| Compound | Case | Functional | Remark | Result |
|---|---|---|---|---|
| reaction Ru(tmm)* → Ru(CH2C(CH)CH2)* + H* on Al-terminated RuAl(100) | tmm: trimethylenemethane | r2SCAN+rVV10//rev-vdW-DF2 | the same calculation in rev-vdW-DF2 missed its lab check; the barrier may be too low, as DFT didn't follow the whole path | forward activation barrier from the adsorbed reactant 1.81 eV |
| the reaction SiH4* → SiH3* + H* on Si-terminated tetragonal WSi2(112) | - | r2SCAN+rVV10//rev-vdW-DF2 | the same calculation in rev-vdW-DF2 missed its lab check | forward activation barrier from the adsorbed reactant 0.38 eV; saddle-point energy with respect to the gaseous reactant 0.15 eV |
| the reaction COOH* → CO* + OH* on Si-terminated Mo3Si(110) | - | rev-vdW-DF2 | this method missed its lab check; the saddle is mainly another motion than the bond's breaking | forward activation barrier from the adsorbed reactant 0.59 eV |
| the reaction hfac* → CF3C(O)CC(CF3)O* + H* on Rh(211) | hfac: hexafluoroacetylacetonate | optB88-vdW//rev-vdW-DF2 | the same calculation in rev-vdW-DF2 missed its lab check | forward activation barrier from the adsorbed reactant 0.95 eV |
| CH₃NH₂* → CH₃* + NH₂* on Ni(111) | - | RPBE//rev-vdW-DF2 | - | forward activation barrier from the adsorbed reactant 2.02 eV; saddle-point energy with respect to the gaseous reactant 1.56 eV |
| the reaction Ru(acac)(CO)* → Ru(CO)* + acac* on Ru/Si-terminated CsCl-type RuSi(110) | acac: acetylacetonate | rev-vdW-DF2 | this method missed its lab check | forward activation barrier from the adsorbed reactant 1.19 eV |
| reaction Ru(PhEt)(chd)* → Ru(cyclo[C(CHCH3)CHCHCHCHCH])(chd)* + H* on Ru(0001) | PhEt: ethylbenzene, chd: 1,3-cyclohexadiene | optB88-vdW//rev-vdW-DF2 | the same calculation in rev-vdW-DF2 missed its lab check | forward activation barrier from the adsorbed reactant 0.37 eV; saddle-point energy with respect to the gaseous reactant -1.48 eV |
| the reaction AlH2(CH2CHCH2)* → AlH(CH2CHCH2)* + H* on Al/Rh-terminated RhAl(110) | - | RPBE//rev-vdW-DF2 | - | forward activation barrier from the adsorbed reactant 0.03 eV; saddle-point energy with respect to the gaseous reactant -2.41 eV |
| surface dissociation step CH₃OH* + * → CH₂OH* + H* on Al/Co-terminated CoAl(110) | - | RPBE//rev-vdW-DF2 | - | forward activation barrier from the adsorbed reactant 0.87 eV; saddle-point energy with respect to the gaseous reactant 0.75 eV |
| the reaction chain-C6* → 2 CCC* on Si-terminated PtSi(011) (axes b < a < c) | chain-C6: a chain of bare carbon atoms | r2SCAN+rVV10//rev-vdW-DF2 | the same calculation in rev-vdW-DF2 missed its lab check | forward activation barrier from the adsorbed reactant 2.11 eV |
| reaction Ir(acac)(CO)2* → Ir(CH3C(O)CC(CH3)O)(CO)2* + H* on Ir(111) precovered with 7.4 O per nm² | 1.61 nm² cell, acac: acetylacetonate | r2SCAN+rVV10//rev-vdW-DF2 | the same calculation in rev-vdW-DF2 missed its lab check on clean surfaces' barriers | forward activation barrier from the adsorbed reactant 1.10 eV; saddle-point energy with respect to the gaseous reactant -0.91 eV; difference in gas-referenced transition-state energy between the covered and clean surfaces (covered − clean) 1.67 eV |
| reaction MoO2(acac)2* → MoO2(acac)* + acac* on Mo(110) precovered with 9.1 H per nm² | 1.75 nm² cell, acac: acetylacetonate | r2SCAN+rVV10//rev-vdW-DF2 | the same calculation in rev-vdW-DF2 missed its lab check on clean surfaces' barriers; the barrier may be too high, as the path starts above the reactants' lowest state; the path may rise further; only an estimate, as no saddle converged | forward activation barrier from the adsorbed reactant 1.40 eV; saddle-point energy with respect to the gaseous reactant -4.84 eV |